Computed values

With rev-vdW-DF2//r²SCAN+rVV10, we obtain for the reaction O-AlMeCl* + H2 → O-AlHCl* + CH4 (co-reactant's ligand exchange; following O-H* + AlMe2Cl → O-AlMeCl* + CH4; the grafted Al is bonded to one O and one OH of the surface) on α-cristobalite SiO2(101) surface with 4.9 single silanol groups/nm² (1.63 nm² cell) (remark: not checked against measurements) an E(pre-reaction complex) − E(surface) − E(gas-phase reactant) of -0.07 eV, an overall reaction energy ΔE (isolated reactants → isolated products) of -0.14 eV, an energy of reaction with all products still adsorbed, relative to the isolated reactants of -0.29 eV and an energy change on desorption of the product molecule (adsorbed → gas) of 0.15 eV. Calculations on randomly distributed substitutional Pt on Ni sites in nickel disilicide in Fm-3m, No. 225 (12.1 per 100 lattice sites, or 36% of the Ni sites, atoms at rest, averaged over directions) with PBEsol + Kubo-Greenwood yield a residual electrical resistivity of 37.4 uOhm cm and a specific residual resistivity of the defects ρ0/c of 3.1 μΩ cm per % of sites.